Simulation summary

| Formula | Space group | Case | Method | Remark | Result |
|---|---|---|---|---|---|
| a-InGaZnO4 (cooling rate 3 K/ps) | - | defect-free | r²SCAN ΔSCF | such values missed their lab check; a learned potential made the glass | change in the mean binding-energy difference O 1s less Ga 2p (relative to crystalline β-Ga2O3, mean over 7 quenched samples) -0.25 eV; change in the mean binding-energy difference O 1s less Ga 2p (relative to crystalline β-Ga2O3, lowest of 7 quenched samples) -0.30 eV; change in the mean binding-energy difference O 1s less Ga 2p (relative to crystalline β-Ga2O3, highest of 7 quenched samples) -0.17 eV; 1σ scatter of the shift in mean BE(O 1s) − mean BE(Ga 2p) over 7 quenched structures 0.05 eV; change in the mean binding-energy difference O 1s less In 3d (relative to crystalline In2O3, mean over 7 quenched samples) 0.14 eV; change in the mean binding-energy difference O 1s less In 3d (relative to crystalline In2O3, lowest of 7 quenched samples) 0.00 eV |
| α-quartz SiO2 | P3221 | As on Si's site next to C on Si's site, charge +1, atom: C with 3 O at 1.28 to 1.29 Å, part of the defect | HSE06 ΔSCF on r²SCAN geometries | such values missed their lab check | C 1s core-level shift with respect to C_Si in the 0 charge state 1.17 eV |